First-principles data

SiC in F-43m, interstitial Al at the Si core of the 90° Shockley partial, Burgers vector 1/6⟨112⟩, line along ⟨110⟩, glide plane (111), core structure: glide set, with the double-period reconstruction, one defect per 12.3 Å of line / dielectric-dependent r2SCAN hybrid on r2SCAN geometries (remark: the same calculation in r2SCAN missed its lab check in Si) / binding energy to the dislocation in charge state +3 (positive = attractive) 0.88 eV
Si in Fd-3m, Be on Si's site at the 90° Shockley partial, Burgers vector 1/6⟨112⟩, line along ⟨110⟩, glide plane (111), core structure: glide set, with the double-period reconstruction, one defect per 15.4 Å of line / r2SCAN (remark: this method missed its lab check) / defect–dislocation binding energy at midgap E_F, q = -1 at the core and q = -2 in the bulk, positive for attraction 0.48 eV / binding energy to the dislocation in charge state 0 (positive = attractive) 0.72 eV / binding energy to the dislocation in charge state -1 (positive = attractive) 0.58 eV / binding energy to the dislocation in charge state -2 (positive = attractive) 0.29 eV
gallium mononitride (GaN) in P6_3mc, Co substituting for Ga at a mixed (a+c) threading dislocation, b = 1/3⟨11-23⟩, line direction [0001], slip plane (1-100), lowest-energy core found, one defect every 10.4 Å along the line / dielectric-dependent r2SCAN hybrid on r2SCAN geometries (remark: the same calculation in r2SCAN missed its lab check in Si; may not be converged with the cell's size) / defect–dislocation binding energy at midgap E_F, q = 0 at the core and q = -1 in the bulk, positive for attraction 0.99 eV
gallium monoarsenide (GaAs) in F-43m, beryllium on the gallium sublattice at the Ga-core Lomer dislocation, Burgers vector 1/2⟨110⟩, line along ⟨110⟩, glide plane (001), core structure: 5/7 ring, one defect per 16.0 Å of line / r2SCAN (remark: this method missed its lab check in Si; may be much too strong, as the cell's other dislocations add to the shear; only the best place tried, as it's hardly bound or is repelled; the clean dislocation would itself be charged; includes the potential of a charged line, which depends on the cell; the crystal between the cell's cores is strongly sheared) / binding energy to the dislocation in charge state -1 (positive = attractive) -0.04 eV